| Compound | System | Method | Remark | ²H C_Q [MHz] | EFG tensor asymmetry |
|---|---|---|---|---|---|
| amorphous Ga-Zn mixed oxide with a molar Ga-to-Zn ratio of 1:5 | H atom (neighbours Zn at 1.66 Å (which has 3 O), Zn at 1.68 Å (3 O); nearest O at 2.70 and 2.72 Å) at an O vacancy holding two H (charge 0; as two H on metals; the missing O was bonded to 2 Ga and 1 Zn; nearest metals Ga at 1.8 Å, Zn at 2.0 Å, Ga at 2.8 Å, Zn at 3.2 Å and Zn at 3.3 Å) | r²SCAN | such values missed their lab check, which had only other elements; a learned potential made the glass; includes a lasting rearrangement of the glass | 0.057 | 0.50 |
| In-Ga-Zn oxide (amorphous, 3:1:1 metal atomic ratio) | H atom (neighbours Zn at 1.70 Å (which has 3 O), Zn at 1.81 Å (3 O), In at 2.17 Å (5 O); nearest O at 2.57 and 2.86 Å) at an O vacancy holding one H (charge -1; as H on metal; the missing O was bonded to 2 In and 2 Zn; nearest metals Zn at 1.8 Å, Zn at 1.9 Å, In at 2.1 Å, In at 2.6 Å and Zn at 3.7 Å) | HSE06 on r2SCAN geometries | such values missed their lab check, which had only other elements; a learned potential made the glass; it may ionize in a larger cell; metals trap two of the electrons, and in HSE06 such forms are almost never as stable as charge +1 | 0.048 | 0.86 |
| In-Ga-Zn oxide (amorphous, 2:3:1 metal atomic ratio) | H atom (of a hydroxyl; nearest O at 0.978 and 1.95 Å; its O has In at 2.09 Å (which has 6 O), Ga at 2.15 Å (5 O), In at 2.29 Å (6 O)) at interstitial H (charge +1; as a hydroxyl; nearest metals Ga at 2.5 Å, In at 2.6 Å, Ga at 2.7 Å, In at 2.9 Å and Ga at 2.9 Å) | r²SCAN | such values missed their lab check, which had only other elements; a learned potential made the glass | 0.253 | 0.03 |
| Ga₂O₃ in the amorphous state | H atom (neighbours Ga at 1.49 Å (which has 3 O); nearest O at 2.08 and 2.69 Å) at interstitial H (charge -1; as H on metal; nearest metals Ga at 1.5 Å, Ga at 2.5 Å, Ga at 2.8 Å, Ga at 3.2 Å and Ga at 3.4 Å) | LAK on r2SCAN geometries | such values missed their lab check, which had only other elements; a learned potential made the glass; usually not the lowest form at this charge | 0.099 | 0.07 |
| amorphous In-Zn oxide (In:Zn = 1:2) | H atom (of a hydroxyl; nearest O at 0.978 and 1.82 Å; its O has In at 2.12 Å (which has 6 O), In at 2.14 Å (6 O)) at interstitial H (charge +1; as a hydroxyl; nearest metals Zn at 2.3 Å, In at 2.5 Å, In at 2.6 Å, In at 2.8 Å and In at 2.9 Å) | r²SCAN | such values missed their lab check, which had only other elements; a learned potential made the glass | 0.250 | 0.07 |
| In-Ga-Zn oxide (amorphous, 1:3:2 metal atomic ratio) | H atom (of a hydroxyl; nearest O at 0.983 and 1.80 Å; its O has Zn at 1.95 Å (which has 5 O), In at 2.10 Å (6 O)) at interstitial H (charge +1; as a hydroxyl; nearest metals Zn at 2.3 Å, In at 2.6 Å, Ga at 2.8 Å, Zn at 2.9 Å and Ga at 2.9 Å) | r²SCAN | such values missed their lab check, which had only other elements; a learned potential made the glass; includes a lasting rearrangement of the glass | 0.236 | 0.09 |
| In-Ga-Zn oxide (amorphous, 1:3:6 metal atomic ratio) | H atom (of a hydroxyl; nearest O at 1.001 and 1.66 Å; its O has Ga at 1.87 Å (which has 4 O), Zn at 2.00 Å (4 O)) at interstitial H (charge -1; as a hydroxyl; nearest metals Ga at 2.5 Å, Zn at 2.5 Å, In at 3.0 Å, In at 3.0 Å and Ga at 3.0 Å) | LAK on r2SCAN geometries | such values missed their lab check, which had only other elements; a learned potential made the glass; it may ionize in a larger cell; metals trap two of the electrons, and in HSE06 such forms are almost never as stable as charge +1 | 0.191 | 0.06 |
| In-Ga-Zn oxide (amorphous, 3:2:1 metal atomic ratio) | H atom (neighbours Ga at 1.67 Å (which has 4 O), Zn at 1.69 Å (3 O); nearest O at 2.32 and 2.42 Å) at interstitial H (charge -1; as H on metal; nearest metals Ga at 1.7 Å, Zn at 1.7 Å, Ga at 2.4 Å, In at 2.9 Å and In at 2.9 Å) | r²SCAN | such values missed their lab check, which had only other elements; a learned potential made the glass; usually not the lowest form at this charge | 0.054 | 0.77 |